Simulation summary

[DFT (PBEsol)] cubic ScNi4Sb (F-43m): polycrystalline longitudinal sound velocity = 5.511 km/s, shear sound speed (polycrystalline) = 2.816 km/s, elastic Debye temperature θD = 397.5 K
[PET-OMat-S (machine-learned potential)] cubic TaFeCoSi (F-43m): polycrystalline longitudinal sound velocity = 5.931 km/s, shear sound speed (polycrystalline) = 3.231 km/s, elastic Debye temperature θD = 460.8 K
[PET-OMAD-S (machine-learned potential)] cubic Ba2TiTaO6 (Fm-3m): polycrystalline longitudinal sound velocity = 6.367 km/s, shear sound speed (polycrystalline) = 3.707 km/s, elastic Debye temperature θD = 519.4 K
[PET-OMat-S (machine-learned potential)] cubic NbPtNi4 (F-43m): polycrystalline longitudinal sound velocity = 5.644 km/s, shear sound speed (polycrystalline) = 3.061 km/s, elastic Debye temperature θD = 438.4 K